DFT results

Formula, Symmetry, Functional, Result
Ba8Ni6N7, C2/c, r2SCAN shifted to the HSE06 gap, refractive index at 589 nm (nearly perpendicular to the ab plane) 1.12; refractive index at 589 nm (along b) 2.62; refractive index at 589 nm (at 6° from a) 2.68
Cu3Au2Zn8, Cmmm, r2SCAN meta-GGA, mean Bader charge (Cu) -0.26 e; mean Bader charge (Au) -0.83 e; mean Bader charge (Zn) 0.30 e
TiNb3Ga2C2, P3m1, r2SCAN meta-GGA, formation energy -0.68 eV per atom
MgW2Rh9, P4/mmm, r2SCAN meta-GGA, permittivity at 633 nm (ε1) 2.2; permittivity at 633 nm (ε2) 42
CuCrO3, P-1, r2SCAN+U, site moments (Cu) -0.65 μB; site moments (Cr) 1.65 μB
CmBN2, R-3c, r2SCAN shifted to the HSE06 gap, refractive index at long wavelengths 2.50; electronic permittivity 6.26; refractive index at 589 nm 2.62; birefringence at long wavelengths 0.071; birefringence at 589 nm 0.075; Abbe number 16
CsRbRe2O8, R-3m, r2SCAN meta-GGA, electron mass (in the ab plane) 6.6 m_e; electron mass (along c) 4.1 m_e
RbLi2Mg2F7, I4/mmm, r2SCAN meta-GGA, electron mass (in the ab plane) 0.53 m_e; electron mass (along c) 0.63 m_e
CaAl3AmO7, P21, r2SCAN meta-GGA, effective density of valence states at 300 K 1.4e+21 per cm³; distance to the next valence band of its spin 0.00 eV; distance to the valence top of the other spin 2.02 eV
Sr2MgAg3In4, P-4m2, r2SCAN meta-GGA, formation energy -0.34 eV per atom
LaSc5In6, Immm, r2SCAN meta-GGA, unscreened plasma energy of free electrons 3.01 eV; least unscreened plasma energy over polarisations 2.85 eV; lowest plasmon 12.43 eV; plasmonic quality −ε1/ε2 at 633 nm 0.11; sunlight absorbed by an opaque piece 41 %; daylight through a 10 nm film 21 %
Ni6PtSb, Fm-3m, r2SCAN meta-GGA, "electrons per atom (filled shells, Ni 3d) 8.8; band centre from the Fermi level (filled shells, Ni 3d) -2.17 eV; electrons per atom (filled shells, Pt 5d) 9.1; band centre from the Fermi level (filled shells, Pt 5d) -3.85 eV; electrons per atom (filled shells, Sb 5s) 1.6; band centre from the Fermi level (filled shells, Sb 5s) -11.11 eV"